When a Se vacancy plus one F atom near the interface of amorphous Al2O3 on monolayer WSe2 (within 1L WSe2, 1.6 Å away from interface no. 1) is calculated with TASK (remark: one site in one model; includes a wider rearrangement of the stack; the same calculation in HSE06 missed its lab check), the trap energy above the valence band of 1L WSe2, +1/-1 transition is 0.18 eV and the trap energy above the valence band of 1L WSe2, -1/-2 transition is 1.48 eV.
We ran TASK on substitutional W on the Hf site near the interface of amorphous HfO2 on monolayer WSe2 (site in the amorphous HfO2 film, 1.8 Å off interface 1, CN = 5 (O)) (remark: one site in one model; includes a wider rearrangement of the stack; the same calculation in HSE06 missed its lab check) and found that its trap energy above the valence band of 1L WSe2, +2/+1 transition is 0.60 eV.